DFT results

| crystal | space group | system | experiment | theory | remark | result |
|---|---|---|---|---|---|---|
| Ag2CrTa6O18 | C2/m | - | - | PBE+U | - | maximum spin magnetic moment on a single atom 2.050 μB |
| TlCuTiN2 | P-4m2 | - | - | RPBE | doubtful: it includes the strain energy of another functional's geometry | ΔH_f -0.2 eV per atom |
| BN2Sb | #59 | - | - | DFT (LDA) | - | electronic density of states near the Fermi level (within about 0.2 eV) 0.264 states/eV per atom |
| HfTi3Si4 | Pmn21 | -1% biaxial strain in the (001) plane | - | PW91 | - | total energy per atom referenced to zero strain 3.164 meV/atom; direction-averaged in-plane stress σ_ip (positive for tension) -3.251 GPa |
| Al2Ba3Si2 | #71 | +2% (010) biaxial strain | - | PET-OMAD-S (machine-learned potential) | - | total energy per atom referenced to zero strain 5.346 meV/atom; direction-averaged in-plane stress σ_ip (positive for tension) 1.379 GPa |
| ordered Na0.25Li0.75NiO2 | #12 | - | - | DFT (r2SCAN) | - | net magnetization 0.2 μB per atom |
| cubic potassium hexachlorotellurate | - | external pressure of 1 GPa | - | B3LYP | - | calculated bandgap energy 3.5 eV |
| O3S6TeW2 | #65 | - | - | DFT-PBEsol | - | volume per atom 22 Å³ per atom |
| CdPbTi2 | #123 | - | - | DFT-PBE | - | calculated bandgap energy 0.0 eV |
| Al2TeSe | - | sheet | - | DFT-PBE | - | in-plane ⟨Y_2D⟩ 59.93 N/m |
| HfN5Nb2Ta2 | #107 | - | - | MACE-MPA-0 (machine-learned potential) | - | incompressibility 335 GPa |
| BeCo2Ge | Fm-3m | - | - | DFT-PBE | - | electronic density of states near the Fermi level (within about 0.2 eV) 0.498 states/eV per atom; avg. Fermi velocity v_F 2.871 10⁵ m/s |
| ordered Ba0.5Sr0.5Co2O4 | #44 | - | - | PBE+U | - | ΔH_f -1.9 eV per atom |
| Al2GaO6Sc | #44 | - | - | SevenNet-l3i5 (machine-learned potential) | - | ΔH_f -2.7 eV per atom |
| AlCo2O4 spinel | - | - | - | DFT-PBE | - | volume per atom 10 Å³ per atom |
| CHf4P4 | #139 | -3.6% (001) biaxial strain | - | DFT-PBE | - | total energy per atom referenced to zero strain 35.68 meV/atom; direction-averaged in-plane stress σ_ip (positive for tension) -6.800 GPa |
| NbVO4 | Cmmm | +2.25% uniaxial strain along [001], other dimensions held | - | hybrid DFT (HSE06) | - | maximum spin magnetic moment on a single atom 1.853 μB |
| ZrCrN2 | P4/mmm | +0.75% biaxial strain in the (001) plane | - | DFT-PBEsol | - | volume per atom 11 Å³ per atom |
| B2 lithium chloride | - | - | LiCl (cubic, Fm-3m): formation enthalpy -408 kJ/mol | PET-OMAD-S+D3(BJ) (machine-learned potential) | - | ΔH_f -1.7 eV per atom |
| Co6MoNb | #187 | - | - | PET-OMat-S (machine-learned potential) | - | wavenumber of the lowest-lying optical phonon at the Brillouin zone centre (negative if imaginary) 123.0 cm-1 |
| Ba2Ge2O8V | #100 | - | - | PBE+U | - | net magnetization 0.1 μB per atom |
| AgTaS3 | R3c | - | - | PET-OMAD-S+D3(BJ) (machine-learned potential) | - | incompressibility 98 GPa |
| ordered CuS0.75Se0.25 | #156 | - | - | PET-OMAD-S (machine-learned potential) | without LO-TO splitting | highest optical phonon frequency at Γ 332 cm-1 |
| Fe3La2Ru3Si4 | #10 | - | - | PET-OMat-S (machine-learned potential) | - | ΔH_f -0.5 eV per atom |